{"formula": "orthorhombic Th2Se5", "sg": "Pbcn", "case": "structure from r2SCAN relaxation", "xc": "HSE06", "theoretical least direct gap [eV]": 1.39}
{"formula": "tetragonal Bi2O2Se", "sg": "I4/mmm", "case": "structure from r2SCAN relaxation", "xc": "DD-r²SCANH with spin-orbit coupling", "theoretical least direct gap [eV]": 1.78}
{"formula": "Tl3AsS4", "sg": "Pnma", "xc": "PBE", "theoretical least direct gap [eV]": 1.80, "experiment": "band gap = 1.8 eV"}
{"formula": "orthorhombic LuFeO3", "case": "structure from r2SCAN with a Hubbard U correction", "xc": "r²SCANh", "theoretical least direct gap [eV]": 3.12, "experiment": "optical gap = 2.06 eV (orthorhombic perovskite, powder, UV-visible absorbance)"}
{"formula": "GaSb", "case": "geometry optimized at the r²SCAN+rVV10 level", "xc": "G0W0 from r²SCAN", "theoretical least direct gap [eV]": 1.03, "experiment": "band gap = 0.7 eV (sphalerite)"}
{"formula": "orthorhombic CsYZnSe3", "sg": "Cmcm", "xc": "r²SCAN0", "theoretical least direct gap [eV]": 4.12, "experiment": "optical gap = 2.29 eV (orthorhombic, (001) face)"}
{"formula": "rock-salt CaO", "sg": "Fm-3m", "xc": "r²SCANh", "theoretical least direct gap [eV]": 5.48, "experiment": "smallest direct gap = 6.88 eV (NaCl structure, 2 K, at X)"}
{"formula": "monoclinic Cs2CO3", "sg": "P2_1/c", "xc": "r²SCANh", "theoretical least direct gap [eV]": 4.85}